Computed values

Within transition-state theory on r2SCAN+rVV10, tetrakis(dimethylamido)hafnium adsorbed on a full inhibitor layer of 2,2,6,6-tetramethyl-3,5-heptanedione (enol) (bound by Hthd + OH* → C11H19O2* + H2O; 1.4 per nm²), less one molecule per cell, on amorphous SiO2 with 4.1 OH per nm² (1.45 nm² cell, gas at 10 Pa) (remark: not checked against measurements; one patch of a glass that a learned potential made; the slab has a lower form; with estimated vibrations) is found to have a log10(θ) at adsorption-desorption equilibrium for the intact molecule, 250 °C, reactions ignored of -7.9.
Within r2SCAN+rVV10, one silver atom on a free-standing graphene sheet with a four-atom vacancy (a carbon atom and its three bonded neighbours removed) (at its most stable site) is found to have an out-of-plane distance from the center plane of the sheet of 0.04 angstrom, an atoms-in-molecules (AIM) charge on Ag of 0.67 e and a distance of closest approach between Ag and C atoms of 2.02 angstrom.
Within RPBE//rev-vdW-DF2, Cl atom transfer from adsorbed NbCl₄ to the Si-terminated NbSi₂(101̄2) surface, leaving NbCl₃* (remark: this method puts whole depositions too far uphill; the surface itself rearranges) is found to have a reaction energy relative to isolated adsorbed species, without coadsorbate interactions of -0.77 eV.
Within r2SCAN-D4//ωB97X-D3(BJ), dissociative ionization of gas-phase ReO(OH) by electron impact to give Re(OH)⁺ + O + 2e⁻ (remark: not checked against measurements) is found to have a thermochemical reaction threshold ΔE(0 K) of 14.64 eV.
La on B's site in cubic BAs [F-43m] (in the growth that favours it most, with chemical potentials relative to the elements of -3.68 eV for La and -0.24 eV for B) was studied in r2SCAN with HSE06 band edges (remark: not converged with the cell's size; the defect may not keep this charge in a larger cell; not checked against measurements), where its energy of formation for net charge -1 with the electron chemical potential at the VBM equals 11.41 eV.
C on the B site adjacent to C on the B site in cubic BN (Cs geometry, charge q = +1) was studied in r2SCAN meta-GGA, where its shortest C–N bond length at the defect equals 1.420 angstrom, its avg. C–N separation (3 N neighbours, C of the defect more distant from its closest N) equals 1.455 angstrom and its net spin magnetic moment equals 1 μ_B.
Within transition-state theory on r2SCAN+rVV10, the reaction Hf(MeCp)2Me(OMe) → C14H19HfO* + H* (by C-H scission; Hf(MeCp)2Me(OMe) = methoxo(methyl)bis(methylcyclopentadienyl)hafnium) at a full inhibitor layer of bis(dimethylamino)dimethylsilane (bound by SiMe2(NMe2)2 → SiC6H17N2* + ½ H2; 1.9 per nm²) on clean Ru(0001) surface (cell footprint 1.57 nm², gas pressure set to 10 Pa) (remark: not checked against measurements; the inhibitors move aside, over an unknown barrier; with estimated vibrations) is found to have an activation energy for reaction out of the adsorbed state from the Arrhenius equation at 250 °C of 1.40 eV, a log10 of the prefactor of the reaction from the adsorbed state in s⁻¹ at 250 °C of 10.5, a log10 of the first-order rate constant for reaction of the adsorbed species, in s⁻¹, at 250 °C of -3.0, a log kb (base 10, backward reaction, s⁻¹) at 250 °C of 5.6 and a log10 γ (γ = reaction probability per collision) at 250 °C of -14.9.
the reaction Ir(EtCp)* + O* → Ir* + cyclo[C(CH2CH3)(O)CHCHCHCH]* on Ir(111) was studied in RPBE//rev-vdW-DF2 (remark: this method puts whole depositions too far uphill), where its reaction energy relative to isolated adsorbed species, without coadsorbate interactions equals 1.66 eV.
Within r2SCAN meta-GGA, an O atom (bonded to 1 In and 3 Zn; 3.91 Å from the defect) at an O vacancy holding one H (charge +1; as H on metal; the missing O was bonded to 1 In, 2 Ga and 1 Zn; nearest metals Ga at 1.8 Å, Zn at 2.0 Å, Ga at 2.3 Å, In at 2.6 Å and In at 3.3 Å) in In-Ga-Zn oxide (amorphous, 2:1:3 metal atomic ratio) (remark: such values missed their lab check; a learned potential made the glass; the sign means little, as η is near 1) is found to have a ¹⁷O quadrupolar coupling constant C_Q of -3.13 MHz and an electric field gradient asymmetry parameter of 0.93.
gaseous NiCl2(SMe2) (name: dichloro(dimethyl sulfide)nickel) was studied in binary-encounter-Bethe (BEB) theory on Hartree-Fock orbitals with an ωB97M-V threshold (remark: not checked against measurements; its ionization threshold is unsure; Hartree-Fock's electronic state may differ from DFT's), where its total electron-impact ionization cross section at 70 eV equals 17.4 Å², its total electron-impact ionization cross section at 100 eV equals 17.0 Å², its total electron-impact ionization cross section at 200 eV equals 13.6 Å², its total electron-impact ionization cross section at 500 eV equals 8.20 Å² and its total electron-impact ionization cross section at 1000 eV equals 5.04 Å².
Fᵢ diffusion in Si (path: the lowest for long-range travel, charge -1) was studied in GGA-PBEsol (remark: the same calculation in r2SCAN missed its lab check), where its migration volume (positive if pressure raises the barrier) equals 0.6 Å³, its rate of change of the diffusion barrier with equibiaxial tensile strain in the (001) plane equals -4 meV/%, its (∂Em/∂ε)_min over orientations, uniaxial stress along [110], tension positive equals -38 meV/% and its maximum strain derivative of the migration barrier over orientations, uniaxial stress along [110] (tensile strain positive) equals 35 meV/%.
Within DD-r2SCAN, a vacancy on the Hf sublattice in o-HfO₂ [No. 29] (N↑ − N↓ equivalent to 0 μB at q = 0 and 1 μB at q = -1) (remark: the same atoms are lower as another defect) is found to have a mass-weighted displacement ΔQ between charge states 0 and -1 of 6.36 amu^½ Å and a maximum displacement of any atom between the q = 0 and q = -1 geometries of 1.05 angstrom.
Within r2SCAN+rVV10//rev-vdW-DF2, I atom transfer from adsorbed TaI₄ to the Si-terminated TaSi₂(101̄2) surface, leaving TaI₃* (remark: this method puts whole depositions too far uphill; the surface itself rearranges) is found to have a reaction energy relative to isolated adsorbed species, without coadsorbate interactions of -0.68 eV.
Within optB88-vdW//rev-vdW-DF2, *Ti(C₂H₄)(CH₃)Cl₂ → *Ti(CH₃)Cl₂ + *C₂H₄ on the Al-terminated (110) facet of Al₃Ti (remark: this method puts whole depositions too far uphill) is found to have a reaction energy relative to isolated adsorbed species, without coadsorbate interactions of 0.46 eV.
HF-induced splitting of Si(OSiH₃)₃-OH (SiO₂ model cluster) at its Si–O bond with H₃O⁺ as co-reactant under aqueous conditions (associative alternative to the most favorable pathway found, 1 M etchant as a preformed complex, 3 added explicit waters) was studied in r2SCAN-D4/SMD//B3LYP-D4 (remark: this method missed its lab check), where its overall free-energy barrier ΔG‡ (25 °C, largest climb from the reactants or any earlier minimum) equals 73.0 kJ/mol.
The reaction [C5H7O2]* + Ru(C6H6)(chd) → [C5H7O2]Ru(C6H6)* + chd (Ru(C6H6)(chd) = (benzene)(1,3-cyclohexadiene)ruthenium) at a full inhibitor layer of acetylacetone (enol) (bound by Hacac + NH2* → C5H7O2* + NH3; 3.4 per nm²), less one molecule per cell, on amorphous Si₃N₄ film surface with NH₂ and NH site densities of 4.3 and 4.3 nm⁻², respectively (cell footprint 1.16 nm², gas pressure set to 10 Pa) was studied in transition-state theory on optB88-vdW//r2SCAN+rVV10 (remark: not checked against measurements; from a constrained structure, not a true saddle; its edge-sharing tetrahedra may be unusually reactive; one patch of a glass that a learned potential made; the slab has a lower form; the true top may be higher; with estimated vibrations), where its activation energy for reaction out of the adsorbed state from the Arrhenius equation at 250 °C equals 2.47 eV, its log10 of the first-order rate constant for reaction of the adsorbed species, in s⁻¹, at 250 °C equals -10.6 and its log10 γ (γ = reaction probability per collision) at 250 °C equals -21.2.
an isolated pair of neutral H and Zn atoms (lowest electronic state found, classical scattering by the repulsive part of the potential, by centre-of-mass energy) was studied in scalar-relativistic MP2 (remark: not checked against measurements), where its cross section for momentum transfer at an energy of 100 eV equals 0.766 Å², its cross section for momentum transfer at an energy of 300 eV equals 0.350 Å², its cross section for momentum transfer at an energy of 1000 eV equals 0.128 Å² and its cross section for momentum transfer at an energy of 3000 eV equals 0.0391 Å².
Within DFT-LDA, Sr-doped, O-deficient tetragonal Hf₀.₅Zr₀.₅O₂ (P42/nmc) with Sr on 3.12% of cation sites and compensating vacancies on 1.56% of O sites (in-plane lattice fixed to the polar phase's (001) plane at 0% biaxial strain, most stable orientation of this phase, one Zr₁₆Hf₁₅SrO₆₃ special quasirandom structure) (remark: not checked against measurements; the tetragonal cell is distorted, and is tetragonal only on average) is found to have an average high-frequency dielectric constant ε∞ of 5.27.
Within HSE06 on r2SCAN geometries, a Zn atom (neighbours O at 1.92, 2.12 and 2.13 Å; H at 1.72 Å; nearest metal Zn at 2.97 Å; 1.72 Å from the defect) at an O vacancy holding one H (charge -1; as H on metal; the missing O was bonded to 2 In and 2 Zn; nearest metals In at 1.7 Å, Zn at 1.9 Å, Zn at 2.0 Å, Zn at 2.6 Å and Zn at 3.3 Å) in In-Ga-Zn oxide (amorphous, 1:1:2 metal atomic ratio) (remark: such values missed their lab check; a learned potential made the glass; it may ionize in a larger cell; metals trap two of the electrons, and in HSE06 such forms are almost never as stable as charge +1; includes a lasting rearrangement of the glass) is found to have a ⁶⁷Zn quadrupolar coupling constant C_Q of -24.3 MHz and an electric field gradient asymmetry parameter of 0.25.
interstitial H in amorphous In-Ga-O with an In/Ga atomic ratio of 1/5 (N = 180 atoms, sample 5, EF − E_CBM = 0, with respect to ½H₂) was studied in DD-PBE0 (remark: a learned potential made the glass; not checked against measurements), where its formation energy at the most stable site in charge state +1 equals -0.09 eV and its energy of formation at the most favourable site (charge -1, only the hydride included at -1) equals -0.15 eV.
Within r2SCAN+rVV10, a slab model of the orthorhombic Pca21 ZrO₂ (011) surface (free-standing, 8 cation layers) (polarization along c, 2 OH⁻ adsorbed on the positive surface and 2 H⁺ on the negative surface per 38 Å² cell) (remark: not checked against measurements) is found to have a Δd_7,8/d_bulk (cation layers counted from the positive-polarization face) of -2.1 %.
A Mo interstitial in InSb (chemical potentials referenced to the elemental phases) was studied in r2SCAN+rVV10 with HSE06 band edges (remark: an unsure finite-size correction; a lower state may be missing; not checked against measurements), where its formation energy (EF = Eg/2) equals 3.18 eV and its thermodynamically stable charge state at EF = E_VBM + Eg/2 equals 1 e.
Within ωB97M(2)//PBE0-D3(BJ), the gas-phase reaction BH2N(CH3)2 → BN(CH3)2 + H2 (remark: the same calculation in ωB97M-V missed its lab check on main-group barriers) is found to have an enthalpy barrier at 298 K for one step of 389.5 kJ/mol.
A Cl atom (bonded to 3 Mo of the surface) of reacted Si(nPr)Cl3 (split into C3H7Cl2Si (on O) and Cl (on Mo)) on Mo(110), with half a layer of O in threefold hollows (2×1) (coverage 0.89 per nm²) was studied in r2SCAN ΔSCF on r2SCAN+rVV10 geometries (remark: its lab check passed, but had no case like this; other products may be lower), where its Fermi-referenced Cl 2p3/2 XPS binding energy calibrated to a single measured peak equals 199.11 eV.